At the LAK ΔSCF on r²SCAN geometries level, an In atom (neighbours O at 2.10, 2.14, 2.27 and 2.44 Å; H at 1.78 Å; nearest metal Ga at 3.27 Å; 1.78 Å from the defect) at an O vacancy holding one H (charge -1; as H on metal; the missing O was bonded to 3 In; nearest metals In at 2.0 Å, In at 2.6 Å, In at 2.9 Å, Zn at 3.1 Å and In at 3.6 Å) in reduced-density amorphous InGaZnO4 (ρ = 4.75 g cm⁻³) (remark: not checked against measurements; a learned potential made the glass; metals trap two of the electrons, and in HSE06 such forms are almost never as stable as charge +1; without the cell's charged background, about 0.2 eV higher per unit of positive charge) shows an In 3d XPS binding energy shift vs. the mean over In atoms in the defect-free film of 0.36 eV.